Cd2ZnS3 (P3m1), Sb substituting for S (next to 4 Cd), 1 in 12
functional: GGA-PBEsol
remark: doubtful: the moment doesn't fit the electron count, so bands are partly filled on this k-mesh
net spin moment of the cell: 0.556 μB
largest spin moment on one atom: 0.125 μB